Computed values

trigonal K₃LuSb₂O₆ (P3̄m1) was studied in r2SCAN, where its valence-band separation Ev1 − Ev2 equals 0.67 eV.
Pb3TeO4I2 (Amm2) was studied in r2SCAN, where its stiffness coefficient c11 equals 112 GPa, its stiffness coefficient c12 equals 28.0 GPa, its stiffness coefficient c13 equals 27.4 GPa, its stiffness coefficient c22 equals 102 GPa, its stiffness coefficient c23 equals 26.7 GPa and its stiffness coefficient c33 equals 48.0 GPa.
K2MnW3O12 (R-3m) was studied in r2SCAN+U, where its ab-plane effective electron mass equals 0.93 m_0 and its me* along c equals 0.34 m_0.
tetragonal Hf₂CuIn (P4/mmm) was studied in r2SCAN, where its volume per atom equals 18.9 Å³ per atom.